Hf2Zr3TiC2N4 (space group Amm2, No. 38) was studied in GGA-PBE, where its energy of mixing from HfZr2CN2 and HfTi2CN2 in the I4mm structure equals 31.06 meV/atom.